rhombohedral Al₃LaPt₄ (R-3m, #166), +0.75% isotropic strain within the (11-20) plane by r2SCAN+SOC → mean density of states in a window of roughly ±0.2 eV centred on E_F 0.257 states/eV per atom
orthorhombic Al₄CuPtSc₂ (Amm2, #38) by TM → mean density of states in a window of roughly ±0.2 eV centred on E_F 0.300 states/eV per atom
cubic MnNi₇ (Fm-3m, #225), -1.5% isotropic strain within the (001) plane by TM → mean density of states in a window of roughly ±0.2 eV centred on E_F 1.033 states/eV per atom, spin polarisation in the vicinity of the Fermi level -62.44 %, maximum atom-resolved spin moment 3.296 Bohr magnetons
tetragonal AuCuZn₂ (P4/mmm, #123), at the lattice parameters of Pt₂AuCu by DFT (LDA) → mean density of states in a window of roughly ±0.2 eV centred on E_F 0.267 states/eV per atom, ⟨v_F⟩ 9.823 10⁵ m/s
orthorhombic LaPt₂Y (Amm2, #38) by r2SCAN+SOC → mean density of states in a window of roughly ±0.2 eV centred on E_F 0.644 states/eV per atom, ⟨v_F⟩ 4.597 10⁵ m/s
hexagonal AgC₂InZr₄ (P-6m2, #187) by OFR2 → mean density of states in a window of roughly ±0.2 eV centred on E_F 0.632 states/eV per atom
trigonal BaLaSb₂Zn₂ (P-3m1, #164) by rSCAN → mean density of states in a window of roughly ±0.2 eV centred on E_F 0.552 states/eV per atom
Hf2BTe (R-3m) by DFT-PBEsol → mean density of states in a window of roughly ±0.2 eV centred on E_F 0.419 states/eV per atom, ⟨v_F⟩ 5.216 10⁵ m/s, shear modulus (VRH average) 85.75 GPa, isotropic Young's modulus in the Voigt–Reuss–Hill (VRH) scheme 210.7 GPa, stiffness matrix element C11 239.2 GPa, stiffness matrix element C12 63.06 GPa